Simulation summary

an O vacancy with added N near the interface of amorphous HfO2 on amorphous In3GaZn2O8, 0.5 Å into the amorphous In3GaZn2O8 from interface 2 / TASK (remark: one site in one model; a metastable level in HSE06; the glass itself may hold the carrier; includes a wider rearrangement of the stack; the same calculation in HSE06 missed its lab check) / 0/-1 CTL referenced to the VBM of amorphous In₃GaZn₂O₈: 1.27 eV
O-deficient site (V_O) with added H close to the a-Al₂O₃/a-In₃GaZn₂O₈ interface, 2.6 Å into the amorphous In3GaZn2O8 from interface 1 / r²SCAN (remark: one site in one model; one charge is only metastable; the passivant doesn't stay bonded at the defect; includes a wider rearrangement of the stack; its depth differs with its charge; the same calculation in HSE06 missed its lab check) / +3/+2 CTL referenced to the VBM of amorphous In₃GaZn₂O₈: 2.27 eV